At the BEEF-vdW level, In₅SnSb₂AsTe [No. 1] (+3% (001) biaxial strain, out-of-plane dimension fixed) shows a calculated band gap of 0.00 eV. According to r²SCAN, Zn₄TaNbO₉ [No. 158] has a calculated smallest direct gap of 3.325 eV. At the GGA-PBEsol level, corundum-type vanadium(III) oxide (biaxial ε_∥ = +1%, (112̄0) plane) shows a magnetic moment of 0.44 μB/atom. According to r²SCAN, CsRbHgTe [No. 216] has a volume of 43.0 Å³/atom. At the r²SCAN+SOC level, δ-TaNi₃ shows a density of states within about 0.2 eV of the Fermi level of 0.588 states/eV per atom. According to HSE, Rb₂CsNbO₄ [No. 39] (remark: doubtful: it includes the strain energy of another functional's geometry) has an energy relative to the I-42m order of 14.72 meV/atom. According to PBEsol+DMFT, ε-NbN [P63/mmc] has a largest lasting moment of a d shell in the paramagnet of 0.145 μB, a largest instantaneous moment of a d shell of 1.594 μB and a mass enhancement of the quasiparticles of 1.130. At the PBEsol+DMFT level, CaLaFe₄Ge₄ [No. 123] shows a largest lasting moment of a d shell in the paramagnet of 1.642 μB, a largest instantaneous moment of a d shell of 2.271 μB and a mass enhancement of the quasiparticles of 3.474. At the PET-OMAD-S (machine-learned potential) level, sodium thioarsenate (Na₃AsS₄) [No. 121] (remark: doubtful: it relaxed to a cell whose proportions differ from the given one's by over 8%) shows a volume of 26.6 Å³/atom. At the r²SCAN level, In₃P₂Sb [No. 139] (at 3 GPa) shows a volume of 22.5 Å³/atom. According to r²SCAN, Nb₇W₆O₃₀ [No. 143] (remark: doubtful: the result may have an error that comes from the set-up or the analysis) has a mean distance from the Nb site to its first shell of neighbours of 2.012 Å. According to mTASK, manganese(II) sulfide (MnS) [No. 136] (at 5 GPa) has a largest spin moment on one atom of 4.222 μB. When MnS (α, Fm-3m) at ambient pressure is measured, the ordered moment is 5 μB (for Mn, 4.2 K). At the DFT-LDA level, Zr₃GeAs [No. 63] shows a volume of 20.1 Å³/atom. At the PET-OMat-S (machine-learned potential) level, RuPt₄NiSi₄ [No. 38] (remark: without LO-TO splitting) shows a highest zone-center phonon of 383 cm-1. According to r²SCAN, Ti2Sb2TeSe [Imm2] (at 1 GPa) has a density of states within about 0.2 eV of the Fermi level of 0.194 states/eV per atom. At the PET-OMat-S (machine-learned potential) level, Zr₆CrSb₂ [No. 189] shows a lowest optical phonon at the zone centre (negative if imaginary) of 72.96 cm⁻¹. According to SevenNet-l3i5 (machine-learned potential), CaLa2CoBi [Imma] (-1% biaxial strain in the (001) plane) has an energy relative to the unstrained cell of 0.989 meV/atom and a mean in-plane stress, positive in tension of -0.507 GPa. At the vdW-DF-cx level, Ti3Sn [Cmcm] (-4.5% biaxial strain in the (001) plane, other dimensions held) shows a density of states within about 0.2 eV of the Fermi level of 0.871 states/eV per atom, an energy relative to the unstrained cell of 73.47 meV/atom and a mean in-plane stress, positive in tension of -16.62 GPa. At the WC level, MnFe2PtNi4 [P4/mmm] shows a density of states within about 0.2 eV of the Fermi level of 0.898 states/eV per atom, a spin polarisation near the Fermi level of -16.68 % and a largest spin moment on one atom of 2.978 μB. According to WC, MnWP₂ [No. 194] has a density of states within about 0.2 eV of the Fermi level of 0.499 states/eV per atom and a largest spin moment on one atom of 1.569 μB. According to r²SCAN, Ti₃C₂As [No. 194] (-3% (101̄0) biaxial strain, out-of-plane dimension fixed) has a mean distance to the nearest neighbour of 2.169 Å, a shortest distance from Ti to its first shell of neighbours of 2.075 Å and a longest distance from Ti to its first shell of neighbours of 2.204 Å. According to r²SCAN, ZnInPSe [No. 160] has a calculated band gap of 1.30 eV. At the GGA-PBEsol level, Fe₂CoNi₂Ir₇ [No. 35] shows a density of states within about 0.4 eV of the Fermi level of 1.215 states/eV per atom, a spin polarisation near the Fermi level of 0.69 % and a largest spin moment on one atom of 2.310 μB. According to GGA-PBEsol, Ba₃SrGe₂O₆ [No. 164] (biaxial ε_∥ = -1%, (101̄0) plane) has a hole mass (harmonic mean over directions) of 1.052 m_e, an energy relative to the unstrained cell of 0.657 meV/atom and a mean in-plane stress, positive in tension of -0.649 GPa.